Formula	Case	Theory	Remark	E_ads of the molecule (negative = bound) [eV]
Cu(111) (clean surface)	dimethylbis(methylcyclopentadienyl)hafnium adsorbed, surface cell area 1.48 nm²	RPBE//r2SCAN+rVV10	not checked against measurements	0.63
W(110) (clean surface)	H2O adsorbed on a full inhibitor layer of isopropanol (bound by iPrOH → C3H7O* + ½ H2; 4.0 per nm²), surface cell area 1.48 nm²	r2SCAN+rVV10	this method missed its lab check on layers' densities and losses; includes a rearrangement of the surface	-0.53
amorphous HfO2 with 6.7 F per nm²	MoO2Cl2 adsorbed, 1.19 nm² cell	ωB97M-V//r2SCAN+rVV10	not checked against measurements; includes a rearrangement of the surface; one patch of a glass that a learned potential made; the slab has a lower form	-1.37
dried amorphous SiO₂ with 1.4 × 10¹⁴ free OH/cm² and strained, exposed surface Si	(1-ethyl-1,4-cyclohexadiene)(ethylbenzene)ruthenium adsorbed, surface cell area 1.45 nm²	HSE06-D3(BJ)//r2SCAN+rVV10	not checked against measurements; a lower, reacted state exists; one patch of a glass that a learned potential made; the slab has a lower form	-1.12
TiN(111), with a full layer of F in the places of the next N	tetrakis(dimethylamido)hafnium adsorbed, 0.93 nm² cell	RPBE//r2SCAN+rVV10	not checked against measurements	0.81
(0001)-oriented hexagonal La₂O₃ with a hydroxyl-terminated surface carrying 10.0 OH sites per nm²	tricarbonyl(trimethylenemethane)ruthenium adsorbed on a full inhibitor layer of aniline (bound by aniline + OH* → C6H6N* + H2O; 3.3 per nm²), surface cell area 1.20 nm²	HSE06-D3(BJ)//r2SCAN+rVV10	not checked against measurements; includes a rearrangement of the surface; the slab has a lower form; the surface has many forms, and lower ones may exist	-0.74
Mo(110) (clean surface)	MoF6 adsorbed on a full inhibitor layer of 3-hexyne (bound by hexyne → C6H9* + ½ H2; 3.3 per nm²), less one molecule per cell,, surface cell area 1.54 nm²	optB88-vdW//r2SCAN+rVV10	not checked against measurements	-3.06
a-Al₂O₃ with 7.2 F/nm²	tetrakis(tert-butoxo)hafnium adsorbed, surface cell area 2.22 nm²	r2SCAN+rVV10	not checked against measurements; includes a rearrangement of the surface; one patch of a glass that a learned potential made; the slab has a lower form	-2.80
bare Ru(0001)	tris(acetylacetonato)iridium adsorbed on a full inhibitor layer of (dimethylamino)trimethylsilane (bound by SiMe3(NMe2) → SiC5H14N* + ½ H2; 1.9 per nm²), less one molecule per cell,, 1.57 nm² cell	rev-vdW-DF2//r2SCAN+rVV10	not checked against measurements	-0.81